First-principles data

Formula  Symmetry  Case  Theory  Remark  Result
NbWTe4 (niobium tungsten telluride)  -  P-on-Te substitution (next to 1 Nb and 2 W) in a sheet, biaxial ε∥ = +3%, doping level 1 in 24  DFT (PBEsol)  -  theoretical widest gap in the density of states around EF 0.486 eV; theoretical energy of the lowest unoccupied state relative to the highest occupied state 0.000 eV
Cd5S3Se2  R3m, rhombohedral  -  PBE0@PBE  -  theoretical widest gap in the density of states around EF 2.114 eV; theoretical energy of the lowest unoccupied state relative to the highest occupied state 2.114 eV
BeZnO2 (beryllium zinc oxide)  P3m1, trigonal  -  PBE0  -  theoretical widest gap in the density of states around EF 4.615 eV; theoretical energy of the lowest unoccupied state relative to the highest occupied state 4.615 eV
Hf3SSe5  P3m1, trigonal  -  DFT (PBE)  -  theoretical widest gap in the density of states around EF 0.511 eV; theoretical energy of the lowest unoccupied state relative to the highest occupied state 0.511 eV
Cd3Se2Te  Cmc21, orthorhombic  Sb-on-Se substitution, on 1 of 12 sublattice sites  PBE0  doubtful  theoretical widest gap in the density of states around EF 1.044 eV
AlB4P5  Cm, monoclinic  neutral B vacancy (site 3 of 4), supercell of 30 atoms  PW91  -  theoretical widest gap in the density of states around EF 0.650 eV; theoretical energy of the lowest unoccupied state relative to the highest occupied state 0.000 eV
Cd3Hg2S4Se  Cm, monoclinic  neutral native S interstitial, supercell of 30 atoms  PBE+D4  -  theoretical widest gap in the density of states around EF 0.218 eV; theoretical energy of the lowest unoccupied state relative to the highest occupied state 0.029 eV
GeSi13  Cm, monoclinic  -  HSE06@PBE  -  theoretical widest gap in the density of states around EF 1.149 eV; theoretical energy of the lowest unoccupied state relative to the highest occupied state 1.149 eV